EuGeBr$_4$ (space group C2, #5) by r2SCAN+rVV10 shifted to the HSE06 gap → refractive index at 589 nm (nearly perpendicular to the bc plane) 1.96, refractive index at 589 nm (along b) 2.03, refractive index at 589 nm (at 9° from c) 2.07
Pd$_3$LaO$_4$ (space group Pm-3n, #223) by r2SCAN → electrons per atom (filled shells, La 5d) 1.3, band centre from the Fermi level (filled shells, La 5d) -5.16 eV, electrons per atom (filled shells, La 4f) 0.3, band centre from the Fermi level (filled shells, La 4f) -3.72 eV, electrons per atom (filled shells, Pd 4d) 8.7, band centre from the Fermi level (filled shells, Pd 4d) -3.17 eV
hexagonal Ge$_2$Sb$_2$Te$_5$ (space group P-3m1, #164) by r2SCAN+rVV10 → field gradient Vzz (Ge) -1.98 ×10²¹ V/m², field gradient's asymmetry (Ge) 0.00, quadrupole coupling size (Ge) 9.39 MHz, highest NQR line (Ge) 1.57 MHz, field gradient Vzz (Sb) 2.86 ×10²¹ V/m², field gradient's asymmetry (Sb) 0.00
Y$_4$SiAs$_2$S (space group P2/m, #10) by HSE06 → calculated band gap 0.00 eV
GaBaF$_5$ (space group C2/c, #15) by r2SCAN shifted to the HSE06 gap → refractive index at long wavelengths 1.45, electronic permittivity 2.09, refractive index at 589 nm 1.45, birefringence at long wavelengths 0.003, birefringence at 589 nm 0.003, Abbe number 95
Pd$_3$MgB (space group Cc, #9) by r2SCAN → states at the Fermi level 0.21 per eV per atom
Pd$_2$CoSe$_2$ (space group Ibam, #72) by r2SCAN → plasma frequency 2.21 eV, rms Fermi velocity 2.53 ×10⁵ m/s, resistivity times mean free path 28.3 ×10⁻¹⁶ Ω m², lowest plasma frequency 2.01 eV, highest plasma frequency 2.55 eV, resistivity times mean free path along best axis 24.9 ×10⁻¹⁶ Ω m²
GaNi$_2$Te$_3$ (space group P-3m1, #164) by r2SCAN+rVV10 → electrons per atom (filled shells, Ni 3d) 8.9, band centre from the Fermi level (filled shells, Ni 3d) -2.47 eV, electrons per atom (filled shells, Ga 4s) 1.7, band centre from the Fermi level (filled shells, Ga 4s) -5.55 eV, electrons per atom (filled shells, Ga 4p) 1.7, electrons per atom (filled shells, Te 5s) 1.8
C13H18N2O (space group P21) by r2SCAN+rVV10 shifted to the HSE06 gap → refractive index at long wavelengths 1.67, electronic permittivity 2.78, refractive index at 589 nm 1.70, birefringence at long wavelengths 0.107, birefringence at 589 nm 0.119, Abbe number 35
Cu$_2$Sr$_2$S$_3$ (space group C2/m, #12) by r2SCAN → energy above hull 64 meV/atom, cohesive energy 4.33 eV/atom, density 4.21 g/cm³
CdMgGe$_2$O$_6$ (space group C2/c, #15) by r2SCAN shifted to the HSE06 gap → refractive index at long wavelengths 1.81, electronic permittivity 3.28, refractive index at 589 nm 1.84, birefringence at long wavelengths 0.031, birefringence at 589 nm 0.029, Abbe number 39
RbSi$_3$As$_3$ (space group Pbam, #55) by r2SCAN + SOC → valence spin splitting 0.00 meV, valence spin splitting coefficient α 0.00 eV Å, conduction spin splitting 0.00 meV, conduction spin splitting coefficient α 0.00 eV Å
C$_3$H$_8$ClNO$_4$ (space group P2$_1$/c, #14) by r2SCAN+rVV10 → quadrupole coupling size (Cl) 1.96 MHz, highest NQR line (Cl) 1.11 MHz
Mn2AlC (space group P63/mmc) by r2SCAN → calculated band gap 0.00 eV
BaRuPF (space group P4/nmm) by r2SCAN → nearest neighbours (Ru–P) 2.34 Å, nearest neighbours (Ba–F) 2.61 Å
ZnCo$_2$Fe (space group P4/mmm, #123) by r2SCAN → calculated band gap 0.00 eV
AlOsFeNb (space group F-43m, #216), Mössbauer hyperfine parameters of 57Fe by r2SCAN → isomer shift against α-iron (Fe) 0.24 mm/s, quadrupole splitting (Fe) 0.00 mm/s
GdSiBO$_5$ (space group P3$_1$, #144) by r2SCAN → volume 10.7 Å³ per atom
Ta$_2$Mg$_3$CaN$_6$ (space group C2/m, #12) by r2SCAN → mean Bader charge (Ca) 1.41 e, mean Bader charge (Mg) 1.72 e, mean Bader charge (Ta) 2.55 e, mean Bader charge (N) -1.95 e
LiAlBr4 (lithium aluminum bromide) (space group P-42c, tetragonal) by r2SCAN+rVV10 → quadrupole coupling size (Al) 0.426 MHz, highest NQR line (Al) 0.122 MHz, field gradient Vzz (Br) 27.2 ×10²¹ V/m², field gradient's asymmetry (Br) 0.32, quadrupole coupling size (Br) 203 MHz, highest NQR line (Br) 103 MHz
SrScP$_2$O$_8$ (space group C2/m, #12) by r2SCAN → other spins edge below the valence band top 0.04 eV, other spins edge above the conduction band bottom 4.05 eV
Nb5GaSn2 (space group I4/mcm) by r2SCAN → states at the Fermi level 0.55 per eV per atom
PuIn$_2$YSe$_4$ (space group P2/m, #10) by r2SCAN+rVV10 → volume 28.7 Å³ per atom
Ag$_5$Pt$_5$Ca$_2$ (space group Pmmm, #47) by r2SCAN → states at Fermi level with spin-orbit coupling 0.35 per eV per atom